[MVS] sodium gold lead telluride (NaAuPbTe2) (space group P-1), Bi_Pb center, substituted fraction x = 1/6: calculated widest band gap in the vicinity of the Fermi level = 1.329 eV, calculated energy gap between occupied and unoccupied states = 0.000 eV
[hybrid DFT (HSE06)] potassium gadolinium sulfide (KGdS2) (space group R-3m): max. atomic spin moment m_s = 6.864 μB
[HISS] BCNb (space group P-6m2) (remark: doubtful: the cell and its end members may not have kept one structure): mixing enthalpy with respect to P63/mmc NbB2 and P63/mmc NbC2 = -283.6 meV atom⁻¹
[DFT-PBEsol] Co8P8Se3Te5 (space group P1): transverse sound velocity v_t of the polycrystalline aggregate = 3.776 km s⁻¹, elastic Debye temperature θ_D = 497.6 K
[DFT (r2SCAN)] COTi4 (space group I41md): density of electronic states g(E) within roughly 0.4 eV on either side of the Fermi level = 0.479 states/eV per atom
[DFT-PBEsol] Fe-Pt-Ni compound Fe2Pt3Ni3 (space group I4122), neutral Vac_Fe center, cell size N_atoms = 32: mean outward relaxation of the nearest neighbours around the defect = -0.010 Å, displacement d_max of the most displaced host atom = 0.062 Å
[DFT (r2SCAN)] magnesium cadmium selenide (MgCd2Se3) (space group P-3m1): volume per atom = 22 Å3/atom
[OFR2] V3Fe (space group Pm-3n): density of electronic states g(E) within roughly 0.4 eV on either side of the Fermi level = 0.839 states/eV per atom
[DFT-PBEsol] tetragonal C2Y, La_Y center, substituted fraction x = 1/8: density of electronic states g(E) within roughly 0.4 eV on either side of the Fermi level = 0.265 states/eV per atom
[PET-OMat-S (machine-learned potential)] NaSrRu2O6 (space group Pmc21), neutral Sr-on-Na antisite, 40-atom cell, from the pure elements: E_f = -2.9 eV
[MS-B86bl] Au2SnSb (space group R3m) (remark: doubtful: it includes the strain energy of another functional's geometry): heat of formation = -0.1 eV atom⁻¹
[PET-MAD-S 1.6 (machine-learned potential)] NbW2Mo8 (space group C2/m), neutral Nb-on-W antisite, 33-atom cell, from the pure elements: E_f = -0.3 eV